When Sn substituting for As (site 2 of 2) in In3N2As (P3m1) (1 in 6) is calculated with r2SCAN+D3(BJ)-ATM (remark: doubtful: it includes the strain energy of another functional's geometry), the substitution energy is 1.35 eV. When cadmium mercury sulfide (Cd₃HgS₄) (#6) is calculated with Stillinger-Weber (force field), the volume is 24.9 Å³/atom. When Hf₃Pd₂Al₃ intermetallic (#189) is calculated with HSE12s, the density of states within about 0.4 eV of the Fermi level is 0.449 states/eV per atom. When TaNbO5 (P21/m) is calculated with r²SCAN, the volume is 13.9 Å³/atom. We ran r2SCAN+rVV10 on a substitutional iron impurity at the boron site (Fe_B) in h-BN (1 in 24) and found that its net spin moment of the cell is 5 μB and its largest spin moment on one atom is 3.521 μB. When a neutral vacancy on the hydrogen sublattice (V_H) in lithium palladium hydride (LiPdH) (#123) (48-atom cell, from the pure elements) is calculated with BEEF-vdW (remark: doubtful: it includes the strain energy of another functional's geometry), the formation energy is -0.13 eV. When Ge1 La3 S2 (#164) is calculated with r²SCAN, the density of states within about 0.4 eV of the Fermi level is 0.427 states/eV per atom. We ran PET-OMAD-S (machine-learned potential) on Si3Ge2Sn (I-4m2) and found that its formation energy is 0.06 eV/atom. In experiments on Ni2B (tetragonal, I4/mcm), the formation enthalpy is -63.8 kJ/mol (298 K). We ran HSE06 on nickel boride (Ni₂B) (#62) (remark: doubtful: it includes the strain energy of another functional's geometry) and found that its formation energy is -0.19 eV/atom. We ran PBEsol on a neutral vacancy on the indium sublattice (V_In) (site 1 of 4) in Al1 As3 In4 P2 (#8) (30-atom cell) (remark: doubtful: the moment doesn't fit the electron count, so bands are partly filled on this k-mesh) and found that its calculated gap between filled and empty levels is 0.000 eV. When Br8 Nb1 O2 Ta1 Tl2 (#1) is calculated with rev-vdW-DF2, the hole mass (harmonic mean over directions) is 0.563 m_e and the energy of mixing from TlNbOBr4 and TlTaOBr4 in the C2 structure is 1.677 meV/atom. When BaCa4Te5 (C2/m) is calculated with HSE12s, the calculated band gap is 2.25 eV. When MnRhCl6 (C2) is calculated with PBEsol+SOC, the largest spin moment on one atom is 3.680 μB and the largest orbital moment on one atom, in size is 0.008 μB. We ran r2SCAN+SOC on the (001) surface of TaNb₂W₈ intermetallic (#12) (20.6 Å film) and found that its calculated band gap is 0.00 eV. When Ac2 Br2 Si1 (#164) is calculated with r2SCAN+D3(BJ), the formation energy is -1.73 eV/atom. We ran r2SCAN+SOC on La6InPb2 (P-62m) and found that its volume is 34.4 Å³/atom.